Calculated properties

Mn on Ga's site next to interstitial F in wurtzite GaN (P63mc) (charge +2, spin 1/2, about Cs symmetry, nucleus: Ga with 4 N at 1.93 to 2.00 Å, 3.21 Å from the atom with the most spin, mean of 2 alike) was studied in hybrid DFT (HSE06) (remark: may be spin-contaminated), where its ⁶⁹Ga quadrupolar coupling constant C_Q equals 19.6 MHz, its η equals 0.42, its integrated spin magnetization in the atom's Voronoi volume equals 0.005 electrons, its atomic s spin population ρ_s (PAW sphere) equals 0.002 electrons and its p-projected spin magnetization within the atom's PAW sphere equals 0.003 electrons.